DFT results

CaY2Pd (P4/mmm) by optB88-vdW → density of states N(E) averaged over approximately E_F ± 0.4 eV 1.175 states/eV per atom
VGeSb (P4/nmm), (100)-oriented surface, 5.4 Å slab by HSE06 → calculated bandgap energy 0.00 eV
Sc2MnTeO8 (Cmmm), Nb_Te defect, 1 out of 4 by r²SCAN+rVV10 → total spin moment m_s of the cell 11.07 μB, maximum local spin moment 2.587 μB
chalcopyrite CuBS2, Ge_Cu defect, 1 out of 8 by LDA (remark: doubtful: it includes the strain energy of another functional's geometry) → substitution energy E_sub 3.96 eV
GaAl2AsSb2 (I-4m2), Sn_Ga defect, 1 out of 5 by optB88-vdW (remark: doubtful: it includes the strain energy of another functional's geometry) → substitution energy E_sub 1.11 eV
Mn2Cr3AlS8 (R-3m), neutral Al_Mn defect, 28-atom supercell, referenced to the pure elements by HSE06 (remark: doubtful: it includes the strain energy of another functional's geometry) → ΔE_f 0.68 eV
La5Y3Sb8 (R-3m), neutral La_Y defect, 32-atom supercell, referenced to the pure elements by PET-OMat-S (machine-learned potential) → ΔE_f -0.17 eV
YSc6Se8 (I4/mmm) by PBEsol → density of states N(E) averaged over approximately E_F ± 0.4 eV 0.504 states/eV per atom
Pt2Se3 (C2/m), neutral Se vacancy (site 2 of 3), 30-atom cell by rev-vdW-DF2 → density of states N(E) averaged over approximately E_F ± 0.4 eV 0.383 states/eV per atom
BaTiH4 (R-3m), (11-20) surface, 8.6 Å film by LDA (remark: doubtful: it includes the strain energy of another functional's geometry) → surface energy per unit area 0.11 J m⁻²
Zr3NbGa2C2 (P3m1), (11-20)-oriented surface, 8.1 Å slab by PBEsol → workfunction 3.10 eV
BaCuSb (P6_3/mmc), (11-20)-oriented surface, 9.1 Å slab by N12-SX → electron affinity (EA) 2.12 eV
MgAl2B6 (P6/mmm), (10-10)-oriented surface, 18.2 Å slab by WC (remark: doubtful: it includes the strain energy of another functional's geometry) → surface energy per unit area 2.85 J m⁻²
BeSiSb2 (I-42d) by LAK → harmonic average of the effective mass of holes over crystal directions 0.179 m_0
Mg8AuAl2 (Immm), neutral V_Au defect, calculated in a cell of 44 atoms by r2SCAN → density of states N(E) averaged over approximately E_F ± 0.4 eV 0.335 states/eV per atom
Zr3Ir2NiZnAl2 (Cm), Hf_Zr defect (site 1 of 2), 1 out of 9 by r²SCAN+SOC → density of states N(E) averaged over approximately E_F ± 0.4 eV 0.535 states/eV per atom
wurtzite InN, Bi_In defect, 1 out of 18 by SG4 → substitution energy E_sub 1.80 eV
Sb2AsSe2 (C2/m), 2D slab, thickness 1 layer by rVV10 → valence band maximum below the vacuum level 4.28 eV
HfZr2Se3Te3 (P3m1), neutral V_Zr defect (next to 3 Se and 3 Te), calculated in a cell of 36 atoms by HSE06+D3(BJ) → density of states N(E) averaged over approximately E_F ± 0.4 eV 0.153 states/eV per atom
TaRu6Ga5 (Cmmm), (010)-oriented surface, 19.2 Å slab by PET-MAD-S 1.6 (machine-learned potential) → surface energy per unit area 1.93 J m⁻²
La2CoRhO6 (R-3), (11-20)-oriented surface, 5.6 Å slab by HISS → calculated bandgap energy 2.42 eV
Mg2CdZn2Te5 (I-4m2) by PBEsol → average volume per atom 31.3 Å³ per atom
Ru8PtRh3 (P1), two dopants in close proximity by MACE-MPA-0 (machine-learned potential) → defect–defect interaction energy (negative if attractive) -0.011 eV
Zr6N2O (Pnnm) by r2SCAN → density of states N(E) averaged over approximately E_F ± 0.4 eV 0.649 states/eV per atom
ScPt5 (P6/mmm) by vdW-DF-cx (remark: doubtful: it includes the strain energy of another functional's geometry) → formation energy from the elements -0.43 eV/atom
Pd7Cu4In (P-1), neutral Pd vacancy (site 3 of 4), 24-atom cell, from the pure elements by r2SCAN → ΔE_f 1.23 eV
Sc3In3Ga2N8 (C2/m) by r2SCAN → unit-cell parameter a 9.959 Å, unit-cell edge length b 4.550 Å, lattice parameter c 9.035 Å
SrMg2Pt (R3m) by PBEsol → Debye temperature derived from elastic moduli 195.7 K
FePd2Cu (I4/mmm), (100)-oriented surface, 3.9 Å slab by HISS (remark: doubtful: the cells may be in different spin or electronic states, so their differences needn't come from the stated change) → density of states N(E) averaged over approximately E_F ± 0.2 eV 0.301 states/eV per atom, DOS spin polarization near E_F -18.79 %, maximum local spin moment 3.669 μB
Nb2O5 (C2/m) by HSE06 → formation energy from the elements -2.74 eV/atom; vs expt.: Nb2O5 (phase not stated): formation enthalpy = -1899.5 kJ/mol (powder, 298.15 K)
Sc5Ru4Rh (P4/mmm), (110)-oriented surface, 9.0 Å slab by HSE06 (remark: doubtful: it includes the strain energy of another functional's geometry) → surface energy per unit area 2.04 J m⁻²
Mg2PdBi (P4/mmm), (110) surface, 4.6 Å film by r²SCAN+SOC → density of states N(E) averaged over approximately E_F ± 0.2 eV 0.265 states/eV per atom